Computed values

Q: What does TASK give for near-interface oxygen vacancy in a-SiO2/a-InGaZnO4 (site in the amorphous InGaZnO4 film, 2.2 Å off interface 2, bonds to 1 gallium and 2 zinc) (remark: one site in one model; a metastable level in HSE06; the same calculation in HSE06 missed its lab check)?
A: The (+1/0) charge transition level above the a-InGaZnO4 VBM is 1.37 eV.